Task: estimate the r2SCAN result for potassium bismuth disulfide (KBiS2) in R3m (at 3 GPa).
Answer: lowest optical phonon at the zone centre (negative if imaginary) 73.04 cm⁻¹, mean electronic relative permittivity 6.974, long-wavelength refractive index (mean over directions) 2.641 and birefringence (extraordinary less ordinary index) -0.710